Simulation summary

polar Pca2₁ HfO2 containing Eu on 6.25% of cation sites together with compensating O-site vacancies on 1.56% of O sites, zero external stress, one Hf30Eu2O63 SQS supercell, one domain, index 1 for the long axis and 3 for the polar axis, pointing along P relative to fluorite by GGA-PBEsol (remark: not checked against measurements) -> piezoelectric constant d33 -2.3 pm/V, piezoelectric constant d31 -2.2 pm/V, piezoelectric constant d32 -2.1 pm/V, piezoelectric constant d15 -2.6 pm/V, piezoelectric constant d24 7.6 pm/V, piezoelectric constant d33,f of a clamped film (along c) -3.70 pm/V
Al substituting for Ni at the metastable form of the coincidence interface of NiAl(110) with N-terminated wurtzite AlN(000-1), 8:11 surface-cell coincidence at 12.4° rotation, AlN strained by 3.7% and -2.7%, one antisite atom per 0.93 nm² by r²SCAN (remark: not checked against measurements; an idealized interface, with no sites tried inside the AlN; the clean interface may be only metastable) -> segregation energy from a substitutional site in bulk NiAl (negative if bound) (most stable site) -2.62 eV
the reaction CH3OH* → CH3O* + H* on Mo(110) by harmonic transition-state theory on rev-vdW-DF2 (remark: this method missed its lab check on barriers) -> log10 of the forward rate constant in s⁻¹ (200 °C) 11.6, log10 of the forward rate constant in s⁻¹ (300 °C) 11.7, log10 of the forward rate constant in s⁻¹ (400 °C) 11.9, log10 of the backward rate constant in s⁻¹ (300 °C, per site at unit coverages) -2.0, log10 of the reaction probability per collision from the gas (300 °C) 0.0
In-Ga-O in the amorphous phase (In:Ga at. ratio 1:5), O atom (neighbours Ga at 1.86 Å (which has 5 O), Ga at 1.93 Å (4 O), In at 2.07 Å (6 O); 3.8 Å from the defect) at an O vacancy holding two H (charge 0; as two H on metals; the missing O was bonded to 3 Ga; nearest metals Ga at 2.0 Å, Ga at 2.0 Å, Ga at 2.5 Å, Ga at 3.2 Å and Ga at 3.6 Å) by LAK ΔSCF on r2SCAN geometries (remark: not checked against measurements; a learned potential made the glass) -> core-level O 1s binding-energy shift (relative to its element's mean in the defect-free film) -0.44 eV